substrate-free ZrO₂ film 6 cation layers thick, cut parallel to the (001) plane of the monoclinic P21/c crystal, 2×1 surface cell, unpassivated surfaces, 2 Ga_Zr and 1 V_O per 54 Å² supercell, dopants in the central layers of the slab / PBEsol on r²SCAN+rVV10 geometries (remark: not checked against measurements; the doped film is only metastable) / doping energy per Ga atom, β-Ga₂O₃ source and m-ZrO₂ sink 0.884 eV per Ga / absolute value of the change in the vacuum potential jump on dopant incorporation 0.05 eV